arsenic triselenide (As2Se3) (C2/m), I-on-Se substitution, on the 4i site with 3 As neighbours at a mean 2.58 Å
functional: r2SCAN+rVV10
nearest-neighbor I-As distance (charge state +1): 2.87 Å
off-center distance of the I dopant, charge state +1: 0.28 Å
nearest-neighbor I-As distance (charge state -1): 2.90 Å
off-center distance of the I dopant, charge state -1: 0.32 Å